| formula | system | method | remark | isotropic part of the ⁸⁹Y hyperfine tensor [MHz] | Y-89 axial HFCC b (A∥ = a$_{iso}$ + 2b) [MHz] |
|---|---|---|---|---|---|
| bixbyite Y$_2$O$_3$ | $\mathrm{H_{i}}$ center, charge 0, spin 1/2, about C3 symmetry, nucleus: Y with 6 O at 2.25 to 2.33 Å, 4.2 Å from the atom with the most spin, mean of 3 alike | hybrid DFT (HSE06) | this charge is never the stable one; the isotropic part lacks core polarization | -0.33 | -0.12 |